{"formula": "amorphous HfO2 with 6.7 OH groups/nm²", "case": "surface Hf atom (bonded to 6 O, and to Cl of the adsorbate; 1.4 Å below the adsorbate-free surface's top heavy atom) beside intact adsorbed SiMeCl3, surface coverage 0.84 nm⁻²", "xc": "PBEsol ΔSCF on r²SCAN+rVV10 geometries", "remark": "its lab check passed, but had no case like this; one small patch, and a learned potential made the glass; its calibration, in a metal, may not carry over; at best metastable, as a reacted form is lower; a bond of the surface opens; less sure for a transition metal in a compound", "EB(Hf 4f7/2) (adsorbate-free surface E_vac = 0, calibrated to one experimental line) [eV]": 20.84}
{"formula": "a-In-Ga-O (cation ratio In:Ga = 1:2)", "case": "Ga atom (bonded to 5 O; 3.94 Å from the defect) at an O vacancy (charge 0; the missing O was bonded to 3 Ga; nearest metals Ga at 1.6 Å, Ga at 2.0 Å, Ga at 2.1 Å, In at 3.3 Å and Ga at 3.4 Å)", "xc": "LAK on r²SCAN geometries", "remark": "such values missed their lab check; a learned potential made the glass; includes a lasting rearrangement of the glass", "NQCC C_Q for Ga-71 [MHz]": -23.9}
{"formula": "H-terminated 2×1 diamond(100) surface (one H per dimer atom) carrying 4.0 adsorbed HF per nm²", "case": "reaction HF(g) → HF(surface, split or whole), periodic surface cell, 1.01 nm² in area", "xc": "RPBE//r²SCAN+rVV10", "remark": "r2SCAN+rVV10 missed its lab check on metals; a rebuilt layer, which a real surface needn't reach", "avg. reaction energy, zero to current coverage [eV]": 0.28, "mean reaction energy between 3.0 nm⁻² and this coverage [eV]": -0.22}
{"formula": "amorphous SiO2 surface with 1.4 free OH/nm²", "case": "etch step (*O)3Si(OH) + HF(g) + NH3(g) → (*O)2SiF(OH) + *OH + NH3(g) (HF breaking the Si-O back bond, with NH3 as the proton's relay), scission of the 1.66 Å bond at the Si with starting Si-O bonds of 1.62, 1.64, 1.64 and 1.66 Å, in-plane cell area 1.45 nm²", "xc": "RPBE//r²SCAN+rVV10", "remark": "not checked against measurements; one patch of a glass that a learned potential made; one site of one small amorphous model; the surface is metastable, as it has a lower form", "coadsorption energy E_coads of both reactant molecules (negative = bound) [eV]": -1.15, "reaction energy from separated reactants to separated products [eV]": -1.61, "reaction energy from separated reactants to separated products at the most favorable site found [eV]": -1.67, "ΔE_rxn from isolated reactants to adsorbed products (before desorption) [eV]": -2.02, "desorption energy E_des of the volatile product [eV]": 0.41}
{"formula": "TaF5 adsorbed on Al-terminated Al3Ta(110) precovered with 5.0 C2H5 per nm²", "case": "1.4 nm² cell", "xc": "rev-vdW-DF2", "remark": "the layer rearranges into a higher form than its reference, and a lower one may exist", "net Bader charge of the adsorbate [e]": -1.92, "change in surface work function after adsorption [eV]": 0.28, "highest harmonic wavenumber of the adsorbate [cm-1]": 593}
{"formula": "wurtzite AlN", "case": "hydrogen interstitial defect neighboring the nitrogen self-interstitial, charge +1, C1 symmetry, local vibrational mode: the 4th highest of 4, a bend or wag of H across its bond to N", "xc": "r²SCAN", "fraction of the mode's kinetic energy localized on the defect's H atom": 0.92, "fraction of the mode's kinetic energy localized on the defect's N atom": 0.04, "angle between the c axis and the displacement of the defect H atom [deg]": 40}
{"formula": "interstitial H near the interface of SiO2 with GaN of either polarity", "case": "1.5 Å into the amorphous SiO2 from interface 1, the Ga face, (0001), of GaN against SiO2, bonded to 1 O at charge +1, bonded to 1 Ga at charge -1, Fermi level at the VBM of GaN, against H2 molecules", "xc": "HSE", "remark": "one site in one model; not checked against measurements", "formation energy (q = +1) [eV]": -2.66, "formation energy (q = -1) [eV]": 2.43}
{"formula": "reaction CH3OH* → CH3* + OH* on Ir(211) precovered with 1.6 (MeCp) per nm²", "case": "slab area 1.82 × 10⁻¹⁴ cm² per cell", "xc": "harmonic transition-state theory on r²SCAN+rVV10//rev-vdW-DF2", "remark": "the same calculation in rev-vdW-DF2 missed its lab check on clean surfaces' barriers; a lower path, on which other bonds change too, may exist", "log10 of the forward rate coefficient in s⁻¹ at 200 °C": -2.7, "log10 of the forward rate coefficient in s⁻¹ at 300 °C": 0.1, "log10 of the forward rate coefficient in s⁻¹ at 400 °C": 2.0, "log10 kb (s⁻¹ per site, unit coverages) at 300 °C": -12.4, "log10 of the reactive sticking coefficient at 300 °C, neglecting site blocking by the layer": -8.3}
{"formula": "LaCl3 (10-10)", "case": "reaction La* + Cl* + H2(g) → LaH* + HCl(g) at a top La atom (originally bonded to 8 Cl), periodic surface cell, 1.96 nm² in area", "xc": "HSE06-D3(BJ)//r²SCAN+rVV10", "remark": "not checked against measurements", "ΔE_uptake of the ligand [eV]": 2.27}
{"formula": "1 ML H(fcc)/Ru(0001)", "case": "C atom (bonded to 2 H, C and Si) of intact adsorbed (3-aminopropyl)triethoxysilane, surface coverage 0.63 nm⁻²", "xc": "PBEsol ΔSCF on r²SCAN+rVV10 geometries", "remark": "not checked against measurements; at best metastable, as a reacted form is lower; the hole is probably overscreened in this small cell", "core-level C 1s binding-energy shift (relative to C bonded to 2 H, C and Si in gaseous APTES, after adding the adsorbate-free surface's work function) [eV]": 0.09}
{"formula": "C-type Sc2O3", "case": "substitutional magnesium impurity at the scandium site neighboring a hydrogen interstitial defect, lowest-energy structure taken separately for each charge", "xc": "HSE", "remark": "not checked against measurements", "ΔEf (q = 0) at a hydrostatic volume change ΔV/V0 = -1.5% [meV]": -2, "ΔEf (q = 0) at a hydrostatic volume change ΔV/V0 = +1.5% [meV]": -3, "change in defect formation energy at -2% biaxial strain in the (001) plane, most favorable orientation, charge state 0 [meV]": -102, "change in defect formation energy at +2% biaxial strain in the (001) plane, most favorable orientation, charge state 0 [meV]": -65, "E_form(ε = -1%) − E_form(ε = 0), uniaxial σ ∥ [110], q = 0, lowest-energy orientation [meV]": -38, "E_form(ε = +1%) − E_form(ε = 0), uniaxial σ ∥ [110], q = 0, lowest-energy orientation [meV]": -19}
{"formula": "ceria (CeO2)", "sg": "Fm-3m, no. 225", "case": "substitutional erbium impurity at the cerium site, chemical potentials referenced to the elemental phases", "xc": "r²SCAN with HSE06 band edges", "remark": "the guest's 4f shell is frozen; not checked against measurements", "ΔHf (EF = E_VBM + Eg/2) [eV]": 1.47, "stable charge state q at midgap EF [e]": -1}